First-principles data

When the P_{Hg}× defect in rhombohedral Cs4HgP2 [R-3m, #166] (28-atom supercell, referenced to the pure elements) is calculated with PET-OMat-S (machine-learned potential) (remark: doubtful), the ΔEf is 0.22 eV.
When a 2D sheet of monoclinic MnSnSe4 [C2/m, #12] (2-layer stack) is calculated with HSE06 hybrid DFT, the max. atomic spin moment ms is 3.768 Bohr magnetons.
We ran HSE06 hybrid DFT on tetragonal Ba2Se3 [I41md, #109] and found that its a-axis length is 6.212 Å, its c lattice constant is 16.83 Å, its crystallographic density Dx is 5.231 g/cm^3, its average nearest-neighbour interatomic distance is 2.881 Å and its minimum distance between any two atoms is 2.380 Å.
We ran DFT (PBEsol) on the (100) surface of Pu2Rh2In [P4/mbm] (11.1 Å film) and found that its surface energy γ is 1.52 J/m².
When the Rb_{Sr} defect (8-fold site) in beta-strontium orthosilicate [P21/c, #14] (1/8 substitution) is calculated with HSE06 hybrid DFT (remark: doubtful: it includes the strain energy of another functional's geometry), the substitution energy is 5.96 eV.
When a film with its surfaces parallel to the (10-11) planes of Ba4Au3 (approx. thickness 9 Å, Sr instead of the outermost Ba) is calculated with r2SCAN meta-GGA, the electronic density of states near the Fermi level (within about 0.2 eV) is 0.992 states/eV per atom.
We ran AM05 on AlAsO4 [Cmmm] and found that its calculated largest gap near EF is 1.579 eV and its calculated energy gap between occupied and unoccupied states is 1.579 eV.
We ran HSE03+SOC on the (001) monoclinic Ca3Ag2F8 surface [P2/m, #10] (9.6 Å thick film) and found that its CBM depth below vacuum is 3.06 eV.